formula  symmetry  method  computed band gap [eV]
RuBa2H6  Fm-3m, No. 225  HSE  3.21